clean (110) surface of molybdenum, surface Mo atom (bonded to 10 Mo, and to Si of the adsorbate; level with the adsorbate-free surface's top heavy atom) beside reacted SiMeCl3 (split into CH3Si (on Mo) and 3 × Cl (on Mo)), adsorbed at a surface density of 0.89 × 10¹⁴ per cm² | r2SCAN ΔSCF on r2SCAN+rVV10 geometries (remark: its lab check passed, but had no case like this; other products may be lower) | Mo 3d5/2 BE (vs. E$_{F}$, one-point calibration to experiment): 227.61 eV | Mo 3d5/2 chemical shift referenced to the substrate's own Mo 3d5/2 line: -0.29 eV | initial-state contribution to the Mo 3d5/2 core-level shift relative to the substrate peak: -0.26 eV | final-state term of ΔE$_{B}$(Mo 3d5/2) relative to the substrate peak: -0.03 eV